Simulation summary

crystal; system; functional; remark; result
bare W(110) slab; "surface W atom (bonded to 10 W, and to Br of the adsorbate; level with the adsorbate-free surface's top heavy atom; one of 2 alike) beside reacted HBr (split into Br (on W) and H (on W)), adsorbate coverage of 0.88 per nm²"; PBEsol ΔSCF on r2SCAN+rVV10 geometries; "its lab check passed, but had no case like this; other products may be lower"; "W 4f7/2 binding energy (referenced to the Fermi level, calibrated to one measured line) 31.23 eV; W 4f7/2 BE shift from the substrate signal -0.16 eV"
W(110)/a-HfO2/W(110) (+6.2 O/nm²); "W atom (bonded to 1 O at 2.10 Å, 8 W at 2.52 to 3.20 Å and 1 Hf at 2.92 Å; 0.3 Å into the electrode from the electrode's outer plane) in a stack"; LAK ΔSCF on r2SCAN geometries; "atoms' shifts narrowly missed their lab check; one small model of the interface; the stack has a lower, rebuilt form"; "W 4f7/2 binding energy relative to the Fermi level, calibrated to one measured line 30.83 eV; ΔBE (W 4f, vs. electrode-interior mean) -0.33 eV"
gaseous tetrafluorooxotungsten (WOF4); W atom (bonded to O and 4 F), isolated gas-phase molecule; HSE06 ΔSCF on r2SCAN+rVV10 geometries; "its lab check passed, but lacked some of these elements; its calibration, in a metal, may not carry over; functionals disagree widely; less sure for a transition metal in a compound"; W 4f7/2 photoelectron peak position on a vacuum-referenced binding-energy scale calibrated with one experimental line 45.36 eV